DFT results

B2GP-PLYP-D3(BJ)//ωB97X-D3(BJ) gives the gas-phase dissociative electron attachment e⁻ + C2N2 → NCC⁻ + N (parent molecule: cyanogen) (remark: not checked against measurements) a thermochemical threshold energy at 0 K of 5.96 eV. r2SCAN-D4//ωB97X-D3(BJ) gives the gas-phase dissociative electron attachment e⁻ + GeMe2(OH)2 → GeMe(OH)2 + CH3⁻ (remark: not checked against measurements) a thermochemical threshold energy at 0 K of 3.25 eV. B2GP-PLYP-D3(BJ)//ωB97X-D3(BJ) predicts that the gas-phase reaction e + GeH<sub>2</sub>(PH<sub>3</sub>) → GeH(PH<sub>3</sub>) + H⁺ + 2e (remark: not checked against measurements) has a thermochemical threshold energy at 0 K of 16.43 eV. r2SCAN-D4//ωB97X-D3(BJ) predicts that the gas-phase dissociative electron attachment e⁻ + Ru(EtCp)Et(CO)2 → RuEt(CO)2⁻ + EtCp (remark: not checked against measurements) has a thermochemical threshold energy at 0 K of 1.84 eV. CCSD(T)//ωB97X-D3(BJ) predicts that the gas-phase dissociative ionization e⁻ + Ir(CNMe) → Ir⁺ + CNMe + 2 e⁻ (CNMe: methyl isocyanide) (remark: not checked against measurements; a large triples correction; a ground state's spin is unsure) has a thermochemical threshold energy at 0 K of 11.43 eV. ωB97M-V//ωB97X-D3(BJ) gives the gas-phase dipolar dissociation e⁻ + S<sub>2</sub>Cl<sub>2</sub> → SCl⁺ + SCl⁻ + e⁻ (parent molecule: disulfur dichloride) (remark: not checked against measurements) a thermochemical threshold energy at 0 K of 9.73 eV. B2GP-PLYP-D3(BJ)//ωB97X-D3(BJ) predicts that the electron-attachment-induced cleavage of vapor-phase SiF<sub>3</sub>Br into neutral SiF<sub>2</sub>Br and the atomic fluorine anion (remark: not checked against measurements) has a thermochemical threshold energy at 0 K of 3.40 eV. CCSD(T)//ωB97X-D3(BJ) predicts that the gas-phase ion-pair formation e⁻ + SiH3(tBu) → SiH3⁻ + tBu⁺ + e⁻ (remark: not checked against measurements) has a thermochemical threshold energy at 0 K of 8.80 eV.